An O atom (bonded to 1 In and 4 Zn; to 1 In and 3 Zn without the defect; 3.97 Å from the defect) at an O vacancy (charge +2; the missing O was bonded to 2 In and 2 Zn; nearest metals Zn at 2.2 Å, Zn at 2.7 Å, In at 2.8 Å, In at 3.0 Å and Zn at 3.1 Å) in amorphous In-Zn oxide (In:Zn = 1:2) was studied in HSE06 on r²SCAN geometries (remark: such values missed their lab check; a learned potential made the glass), where its ¹⁷O quadrupole coupling C_Q (eQV_zz/h) equals -1.52 MHz.
C2(ads) on O-precovered Ru(10-15) with an O areal density of 8.9 × 10^14 cm⁻² (1.35 nm² cell) was studied in RPBE//rev-vdW-DF2 (remark: the same calculation in rev-vdW-DF2 missed its lab check on clean surfaces; the layer rearranges into a higher form than its reference, and a lower one may exist; the search may have missed a lower arrangement of the layer), where its reaction energy of formation from gaseous CH4 and gaseous H2 equals 3.76 eV and its adsorption energy penalty vs. the clean surface (positive = weaker binding) equals 1.12 eV.
Within r²SCAN, a near-interface H_i at the Al0.25Ga0.75N(0001)/Al2O3 interface (2.4 Å into the Al0.25Ga0.75N from interface 2, the N face, (000-1), of Al0.25Ga0.75N against Al2O3, bonded to 1 N at charge +1, bonded to 2 Al + 1 Ga at charge -1) (remark: one site in one model; shallow levels aren't counted) is found to have a preferred charge state in the p-type limit (Fermi level at the Al0.25Ga0.75N VBM) of 1 e and a favored charge state under n-type-limit conditions, E_F = E_C of Al0.25Ga0.75N of -1 e.
Within r²SCAN ΔSCF on r²SCAN+rVV10 geometries, an O atom (in a molecule with no bond to the surface; bonded to H and C; accepting 2 H bonds from O, donating an H bond to O) of intact adsorbed BuOH on hydroxyl-terminated α-Al2O3(0001) at a bridging OH coverage of 15.3 nm⁻² (coverage 0.73 per nm²) (remark: not checked against measurements) is found to have a core-level O 1s binding-energy shift (relative to O bonded to H and C in gaseous BuOH) of -1.93 eV, an initial-state part of the O 1s shift (relative to O bonded to H and C in gaseous BuOH) of -0.49 eV and a final-state (screening) part of the O 1s shift (relative to O bonded to H and C in gaseous BuOH) of -1.44 eV.
Within r²SCAN on HSE06 geometries, a Ga–vacancy defect pair (Ga_As–V_As) in ZB GaAs (charge 0, spin 1/2, about C1 symmetry, nucleus: As with 4 Ga at 2.45 to 2.47 Å, 4.21 Å from the atom with the most spin) (remark: the isotropic part lacks core polarization; in a test radical the isotropic part was over 25% off the all-electron value) is found to have an isotropic hyperfine coupling to arsenic-75 of 28.7 MHz and a ⁷⁵As dipolar hyperfine coupling A_dip (A∥ = A_iso + 2A_dip) of 8.58 MHz.
Within r²SCAN ΔSCF on HSE06 geometries, an N atom (bonded to 1 H at 1.03 Å and 3 Si at 1.79 to 1.90 Å; bonded to the added H; 0.5 Å into the amorphous Si4O5N2 from the interface) at a regular Si-Si bond with added 2 H (charge +2; 0.6 Å into the Si from the interface) in a stack of Si4O5N2 on Si(001) (remark: atoms' shifts narrowly missed their lab check; one small model of the interface) is found to have a N 1s BE shift (reference: mean peak position inside the amorphous Si4O5N2, defect absent) of 2.02 eV.
the precursor complex in the gas-phase ligand metathesis of HfHI3 with BH3 giving HfH2I2 and BH2I (singlet) was studied in ωB97X-D3(BJ), where its molar entropy at 298 K and 1 bar referenced to the isolated reactants equals -153.5 J/(mol K), its r(Hf–B) for the extra bond linking the two reactants equals 2.27 Å, its Mayer bond order for the additional inter-reactant Hf-B bond equals 0.63, its r(Hf–H) for the extra bond linking the two reactants equals 2.09 Å, its Mayer bond order for the additional inter-reactant Hf-H bond equals 0.31 and its r(H–B) for the extra bond linking the two reactants equals 1.26 Å.
A Hf atom (bonded to 6 O at 2.05 to 2.37 Å and 1 N at 2.09 Å; bonded to the added N; 2.8 Å into the orthorhombic Hf0.5Zr0.5O2 from the electrode's outer plane that the polarization points towards) at interstitial N (1.5 Å outside the electrode's outer plane that the polarization points towards) in a stack of orthorhombic Hf0.5Zr0.5O2 between TiN(111) electrodes with 5.6 more O per nm² was studied in LAK ΔSCF on r²SCAN geometries (remark: atoms' shifts narrowly missed their lab check; one small model of the interface; the oxide has a head-to-head domain wall; includes a wider rearrangement of the stack; a final state screened by an electron from the metal, up to 1 eV under the poorly screened one; the oxide's binding energies are probably too high), where its Hf 4f chemical shift with respect to HfF4 vapour (solid's binding energy from the Fermi level, vapour's from the vacuum level) equals -8.43 eV.
Within harmonic transition-state theory on rev-vdW-DF2, the reaction Ru(tmm)(CO)3* → Ru(CH2C(CH)CH2)(CO)3* + H* on Al-terminated RuAl(100) precovered with 22.3 Ru per nm² (1.61 nm² cell, tmm: trimethylenemethane) (remark: this method missed its lab check on clean surfaces' barriers; the program warned about an electronic state; the search may have missed a lower arrangement of the layer; may be too fast, as any rise to the separated fragments isn't counted) is found to have a log10 of the reaction probability per gas-surface collision at 300 °C of 0.0.
an α-In2Se3-type monolayer of AlInS3 (S-Al-S-In-S from the bottom) (the polar form is the one with its fourfold metal below, uniform polarization reversal at fixed lattice, starting with the fourfold metal below and sixfold above, s is the path length over all atoms) was studied in r²SCAN+rVV10 (remark: not checked against measurements), where its out-of-plane offset of the central anion from the metals' mean height, positive upward, at s = 4.45 Å equals -0.46 Å.
A Ga–N defect pair (Ga_In–N_O) in bixbyite In2O3 (Ia-3) (charge +3, spin 1, on the In site with 6 O at a mean 2.19 Å, about C1 symmetry, nucleus: O with 1 Ga at 1.97 Å and 3 In at 2.19 to 2.24 Å, 2.99 Å from the atom with the most spin) was studied in HSE06 (remark: the ground state is unsure), where its ¹⁷O principal hyperfine coupling constant (smallest in magnitude) equals -1.49 MHz, its ¹⁷O A-tensor eigenvalue of intermediate magnitude equals -1.56 MHz, its principal component of A(¹⁷O) with the largest absolute value equals -8.49 MHz and its core-polarisation term of the isotropic ¹⁷O HFCC equals 1.77 MHz.
Within HSE06 on r²SCAN geometries, an O atom (bonded to 2 In, 1 Ga and 1 Zn; 3.93 Å from the defect) at an O vacancy holding one H (charge +1; as H on metal; the missing O was bonded to 1 In, 1 Ga and 2 Zn; nearest metals In at 2.0 Å, Zn at 2.1 Å, Zn at 2.3 Å, Ga at 2.5 Å and In at 3.6 Å) in a-InGaZnO (In:Ga:Zn = 3:2:1) (remark: such values missed their lab check; a learned potential made the glass; includes a lasting rearrangement of the glass) is found to have a ¹⁷O quadrupole coupling C_Q (eQV_zz/h) of -2.90 MHz.
Within rev-vdW-DF2, Al(CH3CH(CH2)CH3)2(iPr-amd) adsorbed on Al/Cu-terminated η2-CuAl(001) (axes b < c < a) (iPr-amd: N,N'-diisopropylacetamidinate) (remark: this method missed its lab check on binding energies; some starts fell apart, so it may be short-lived) is found to have a Gibbs adsorption energy within the harmonic approximation at 200 °C and 10 Pa of 0.38 eV, a Gibbs adsorption energy within the harmonic approximation at 300 °C and 10 Pa of 0.75 eV and a Gibbs adsorption energy within the harmonic approximation at 400 °C and 10 Pa of 1.11 eV.
Within r²SCAN+rVV10, a surface Cu atom (bonded to 9 Cu, and to 2 C of the adsorbate; 0.1 Å above the adsorbate-free surface's top heavy atom; one of 2 alike) beside intact adsorbed 3-hexyne on bare (111)-oriented copper surface (coverage 0.67 per nm²) is found to have a shortest Cu–Cu bond of 2.46 Å, a maximum bond distance r_max(Cu–Cu) of 2.78 Å, a distance from Cu to the nearest C atom of the adsorbate of 2.09 Å and a length of the longest copper–carbon bond to the adsorbed species of 2.12 Å.
Within ωB97X-D3(BJ), CH4 oxidative addition at Rh(Me-amd)(CO) forming RhH(Me-amd)(CH3)(CO) in the gas phase (Me-amd: N,N'-dimethylacetamidinate) is found to have a net charge on the Rh atom in reactant 1 by Hirshfeld partitioning of 0.21 e, a length of the carbon–hydrogen bond that reacts in the second reactant of 1.10 Å, a Mayer bond index for the C-H bond that reacts in the second reactant of 1.00 and a carbon partial charge in reactant 2 (Hirshfeld scheme) of -0.17 e.
An O atom (bonded to 2 In and 2 Zn; 3.04 Å from the defect) at an O vacancy with one H 2.0 Å away (charge -1; as H on metal; the missing O was bonded to 3 In and 1 Zn; the metals nearest to the vacant site are Zn at 1.5 Å, In at 2.0 Å, In at 2.3 Å, In at 2.8 Å and In at 3.0 Å) in indium zinc oxide (amorphous, 1 In per 1 Zn) was studied in r²SCAN (remark: such values missed their lab check; a learned potential made the glass; it may ionize in a larger cell; metals trap two of the electrons, and in HSE06 such forms are almost never as stable as charge +1), where its ¹⁷O quadrupole coupling C_Q (eQV_zz/h) equals 2.80 MHz and its EFG tensor asymmetry equals 0.83.
Within r²SCAN + harmonic transition-state theory, a Ge dangling bond (backed by two Si and one Ge) near the interface of SiO2 on relaxed Si0.75Ge0.25(001) (1.4 Å into the Si0.75Ge0.25 from interface 1, total charge +1, reaction: Ge-H + H on an anion → bare Ge + H2) (remark: one path at one site in one model; only H's modes are counted; no tunnelling; the same calculation in HSE06 missed its lab check) is found to have a hydrogen/deuterium rate ratio of the back reaction at 125 °C of 2.3 and a hydrogen/deuterium rate ratio of the back reaction at 400 °C of 2.1.
Ce on the Mg site (Ce_Mg) in ordered Mg0.5Zn0.5O (Pmc2_1) (an ordered alloy, in the growth that favours it most, with chemical potentials relative to the elements of -4.6 eV for Ce and -2.66 eV for Mg) was studied in r²SCAN with HSE06 band edges (remark: the host itself is unstable; the chemical potentials are unsure; not checked against measurements), where its defect formation energy ΔH_D,q (q = +1, E_F = E_V) equals -1.63 eV.
An O atom (bonded to 3 Ga; 3.72 Å from the defect) at an O vacancy (charge +2; the missing O was bonded to 2 Ga and 1 Zn; nearest metals Ga at 2.3 Å, Zn at 2.3 Å, Ga at 2.4 Å, Ga at 3.1 Å and Ga at 3.4 Å) in gallium zinc oxide (amorphous, 2 Ga per 1 Zn) was studied in HSE06 on r²SCAN geometries (remark: such values missed their lab check; a learned potential made the glass), where its ¹⁷O quadrupole coupling C_Q (eQV_zz/h) equals 6.14 MHz.
Rh on the Zr site (Rh_Zr) in rock-salt ZrN was studied in RPBE (remark: not checked against measurements), where its lowest eigenvalue of the elastic dipole tensor (positive for lattice expansion) equals 2.3 eV, its P_2, elastic dipole tensor eigenvalue with P_1 ≤ P_2 ≤ P_3 (positive for expansion) equals 2.3 eV and its maximum eigenvalue of the elastic dipole tensor P_ij (positive = expansive) equals 8.0 eV.
the aqueous cleavage of the Si-As bond of SiF3-AsH2 (a cluster model of arsenic-doped silicon) by F⁻ (3 further explicit waters, etchant at 1 mol/L, associative path) was studied in DLPNO-CCSD(T)/CBS//B3LYP-D4 plus ωB97M-V/SMD solvation (remark: this method missed its lab check; no saddle was found, so a constrained structure stands in for it), where its Gibbs free energy change at 25 °C from the separated reactants to transition state 1 (Si-F bond-forming step) equals 34.0 kJ/mol.
Within PBEsol on r²SCAN geometries, Rh diffusing by the vacancy mechanism in TaN (P-6m2) (on N's site, paired with a vacancy of N) (remark: the same calculation in r2SCAN missed its lab check) is found to have an extrinsic diffusion activation energy (fixed vacancy concentration) of 2.75 eV.
layered hexagonal (held flat) AlN with O on 6.25% of anion sites and compensating vacancies on 2.08% of cation sites (clamped to the wurtzite phase's (0001) plane at +1% biaxial strain, Al47N45O3 cell) was studied in PBEsol (remark: not checked against measurements), where its lattice constant a equals 3.145 Å and its lattice parameter c equals 4.334 Å.
Within RPBE ΔSCF on r²SCAN+rVV10 geometries, an F atom (bonded to C, and to Ti of the surface) of intact adsorbed CH3F on bare (100) face of TiN (coverage 0.86 per nm²) (remark: not checked against measurements) is found to have a ΔBE(F 1s) vs. F bonded to C in CH3F(g) (adsorbate-free surface work function Φ added) of -2.42 eV.
Within r²SCAN+rVV10, a freestanding (10-10)-oriented α-Ga2O3 (corundum structure, R-3c) film 10 cation layers thick (indexed on a 5.0 × 5.0 × 13.4 Å cell, bare) (remark: not checked against measurements) is found to have a surface energy per unit area (mean of both faces) of 2.03 J/m², an E − E_bulk (β, C2/m) of 423.7 meV per cation, an energy of the parent crystal relative to bulk β (C2/m) of -1.3 meV per cation and a size of the vacuum-level shift from one face to the other of 0.00 eV.
An O atom (in H3OSi; bonded to H and Si, and to Hf of the surface) of the adsorbed product of the step O-SiH2(NEt2)* + H2O → O-SiH2(OH)* + HNEt2 (earlier: SiH2(NEt2)2 binds at O-H and loses NEt2 as HNEt2) on hydroxylated monoclinic HfO2(-111), with 2.3 terminal OH and 2.3 bridging OH per nm² (coverage 0.76 per nm²) was studied in HSE06 ΔSCF on r²SCAN+rVV10 geometries (remark: its lab check passed, but had no case like this; the product may have lower forms), where its O 1s core ionization energy (relative to the vacuum level of the surface with no adsorbate, calibrated using one experimental peak) equals 537.75 eV and its O 1s core-level shift with respect to the substrate line equals 2.55 eV.
a V_O–H complex near the Al2O3/GaN(0001) interface (1.1 Å into the amorphous Al2O3 from interface 1, the Ga face, (0001), of GaN against Al2O3) was studied in HISS (remark: one site in one model; includes a wider rearrangement of the stack; its depth differs with its charge; the same calculation in HSE06 missed its lab check), where its +1/-1 CTL relative to the GaN VBM equals 3.89 eV.
surface-bound SiF3N(CH3)2 on silicon-terminated Mo5Si3(110) was studied in detailed balance with unit sticking on rev-vdW-DF2 (remark: this method missed its lab check on binding energies), where its log10 of the rate constant for desorption in s⁻¹ at 200 °C equals 12.1, its log10 of the rate constant for desorption in s⁻¹ at 300 °C equals 12.8 and its log10 of the rate constant for desorption in s⁻¹ at 400 °C equals 13.3.
O bound to the C vacancy in V2AlC (P6_3/mmc) (O next to 6 V, including the vacancy's formation, O taken from O2 gas, removed C referred to the pure element) was studied in PBEsol on rescaled r²SCAN geometries (remark: not checked against measurements), where its energy of solution ΔE_sol (ZPE not included) equals -2.03 eV and its dissolution energy with r2SCAN zero-point correction equals -1.99 eV.
Within r²SCAN+rVV10, a single Ar atom on free-standing single-layer 1H-MoSe2 with a monovacancy in the upper Se plane (remark: r2SCAN+rVV10 missed its lab check on the few such cases measured) is found to have an adsorption energy in the physisorption well on the upper side, negative if bound of -0.152 eV and an adsorption energy (in its physisorption well on the way out below, negative if bound) of -0.089 eV.
Within r²SCAN+rVV10, the reaction SiCl4(g) → SiCl3* + Cl* (dissociative adsorption) at the two atoms of one dimer (bare Ge and bare Ge) on otherwise Cl-covered Ge(001)-2×1 (2.56 nm² cell) is found to have a zero-point energy correction to the activation energy from the adsorbed state of -0.01 eV, a zero-point vibrational contribution to the energy of the activated complex, relative to the separated reactants of 0.01 eV, a ZPE contribution to the adsorption energy of the precursor state before reaction of 0.02 eV and a difference in zero-point energy between the product and the separated reactants (product minus reactants) of 0.03 eV.
Within r²SCAN, a Zn atom (bonded to 4 O at 1.94 to 2.05 Å) in gallium zinc oxide (amorphous, 1 Ga per 1 Zn) (defect-free, quenched sample 7) (remark: such values missed their lab check; a learned potential made the glass) is found to have a ⁶⁷Zn quadrupolar coupling constant C_Q of 22.7 MHz and an EFG tensor asymmetry of 0.55.